According to PBE+SOC, CuPt-ordered GaP₀.₅As₀.₅ has an effective mass of electrons of 0.09 m_e. At the r2SCAN meta-GGA level, Zn5S3SeTe (Imm2) (-1% biaxial strain in the (001) plane) shows a volume of 21.6 Å^3/atom. According to r2SCAN meta-GGA, WNb2C3 (P-3m1) (at 5 GPa) has a mean density of states in a window of roughly ±0.2 eV centred on EF of 0.390 states/eV per atom. According to MACE-MPA-0 (machine-learned potential), hafnium zirconium titanium oxide (HfZr₂TiO₈) (I4̄) (ε_[110] = +2%, uniaxial) has a volume of 11.4 Å^3/atom. At the DFT (PBEsol) level, α-CTa₂ (P3̄m1) ((0001) in-plane biaxial strain of +2.4%, no out-of-plane cell relaxation) shows a DOS(EF) of 0.247 states/eV per atom, a mean magnitude of the group velocity on the Fermi surface of 4.015 10⁵ m/s, an energy relative to the unstrained structure of 30.56 meV per atom and an average in-plane normal stress (+ tensile, − compressive) of 14.23 GPa. According to DFT (PBE), AsGaInP (I2₁2₁2₁) has a volume of 24.9 Å^3/atom. According to rev-vdW-DF2, intermetallic SrGa₂ (P6/mmm) (ε_[11̄00] = -4.5%, uniaxial) (remark: doubtful) has an energy relative to the unstrained structure of 20.39 meV per atom. At the DFT (PBE) level, zirconium rhenium silicide (ZrReSi) (P6̄2m) (remark: doubtful: it includes the strain energy of another functional's geometry) shows a ΔEf of -0.78 eV atom⁻¹. According to DFT (PBE), GeSc₂Te₄ (I4̄m2) (remark: doubtful: the gap is so narrow that the bands may be inverted) has an effective mass of electrons of 0.41 m_e. At the DFT (PBE) level, Ge₂N₄Si (Cc) (sheared by +2.4% between the [100] and [010] axes) (remark: doubtful) shows a directionally averaged hole effective mass (harmonic mean) of 1.438 m_e. At the DFT (PBE) level, Co3Al (P-3m1) (remark: not the ground state) shows a bulk resistivity × MFP, directional mean of 7.362 10⁻¹⁶ Ω m², a (ρλ)_ab of 6.778 10⁻¹⁶ Ω m² and a ρλ along the c-axis of 8.896 10⁻¹⁶ Ω m². At the DFT (PBE) level, BaAl2SnO6 (R32) (remark: doubtful: it includes the strain energy of another functional's geometry) shows a ΔEf of -2.25 eV atom⁻¹.